| formula | case | functional | remark | solution energy at the lowest site (from the free gas, negative if bound, median over 5 cells) [eV] |
|---|---|---|---|---|
| vitreous Ta2O5 | one Kr atom | rev-vdW-DF2 on r2SCAN+rVV10 geometries | not checked against measurements; a learned potential made the glass | 0.58 |
| vitreous Ta3N5 | one He atom | rev-vdW-DF2 on r2SCAN+rVV10 geometries | not checked against measurements; a learned potential made the glass; in some cells counted from a lower form of the glass | 0.26 |
| vitreous As2Se3 | one CH4 molecule | PBE0-D3(BJ) on r2SCAN+rVV10 geometries | not checked against measurements; a learned potential made the glass | -0.23 |